Simulation summary

- ZnInGaO4 in No. 160, Pt substituting for Ga (Pt_Ga), ordered structure, neutral charge state, 2S = 1, defect density 1×10²⁰ cm⁻³, 300 K, relaxation-time approximation: PBEsol (partly with r2SCAN force constants) + T-matrix and Boltzmann transport (remark: the same calculation in r2SCAN missed its lab check; leaves out scattering by the defect's spin or reorientation; the real, disordered material conducts heat much less well) phonon frequency f_50 at 50% of the accumulated κph 1.2 THz, phonon mean free path Λ corresponding to a normalized cumulative thermal conductivity of 50% 180 nm